Compound; Symmetry; System; Method; Remark; Conduction band minimum below the vacuum level [eV]
orthorhombic Ga1 Sb3 Sn1 Zn1; #44; (010) surface, 8.9 Å thick film; hybrid DFT (HSE06); -; 4.35
monoclinic Pt1 Se2 Te2 Zr1; #8; free-standing 2D crystal, 1L; HSE06+D3(BJ); doubtful; 4.53
tetragonal Cl4 H1 Na5; #139; (100) surface, 5.9 Å thick film; HISS; -; 1.48
monoclinic Al1 In4 N5; #8; (010) surface, 5.1 Å thick film; DFT-PBEsol; -; 4.59
Bi1 Ca1 Cu1; -; (110) surface slab, ~9 Å thick; DFT (LDA); -; 3.04
Bi1 Br1 Se1; -; neutral V_Bi in a sheet, supercell size: 36 atoms; mBEEF; doubtful; 6.63
monoclinic Bi1 Br1 Mn1 S2; #12; (100) surface, 12.5 Å thick film; DFT (LDA); not the ground state; 4.16
rhombohedral Br2 Ca1 Hg1; #166; (11-20) surface, 10.4 Å thick film; DFT (LDA); -; 2.99
monoclinic LaTaO4; #14; (001) surface, 11.5 Å thick film; hybrid DFT (HSE06); -; 1.25
trigonal Ge1 I6 Mn2; #162; free-standing 2D crystal, 1L; SCAN+rVV10; not the ground state; 3.48
orthorhombic Cu1 La1 O3; #57; (010) surface, 19.0 Å thick film; r2SCAN+D3(BJ); -; 4.05
monoclinic Cd1 Cu2 S1 Se3 Si1; #8; (010) surface, 8.0 Å thick film; N12-SX; -; 3.79
monoclinic Cd2 O1 S1; #8; (010) surface, 5.8 Å thick film; HISS; -; 3.88
monoclinic S3 Te1 W2; #12; free-standing 2D crystal, 1L; r2SCAN-L; doubtful; 4.23
orthorhombic As2 Ga5 P3; #44; (100) surface, 5.9 Å thick film; DFT-PBEsol; -; 5.00
orthorhombic Ba4 O1 P2; #64; (110) surface, 6.5 Å thick film; DFT-PBEsol; -; 1.66
monoclinic Hg5 Se1 Te4; #8; (010) surface, 4.6 Å thick film; PBEsol+D3; -; 3.60
monoclinic F4 Mg1 Mn1; #15; (001) surface, 5.5 Å thick film; r2SCAN+rVV10; -; 2.56
monoclinic Pt1 Te2; #12; free-standing 2D crystal, 1L; GAM; -; 4.03
orthorhombic As4 In5 P1; #44; (010) surface, 10.7 Å thick film; r2SCAN+D3(BJ); -; 4.07
monoclinic Cd2 Mg1 S1 Te2; #8; (010) surface, 11.0 Å thick film; DFT (r2SCAN); -; 3.67
trigonal C1 N2 O2 Y2; #164; (11-20) surface, 9.2 Å thick film; hybrid DFT (HSE06); -; 1.22
Ga1 Hg1 I1 Te1; -; Cd_Ga in a sheet, sublattice concentration 1/9; DFT (r2SCAN); doubtful; 5.21
orthorhombic F3 Li2 Rb1; #71; (100) surface, 7.7 Å thick film; DFT-PBEsol; -; 0.96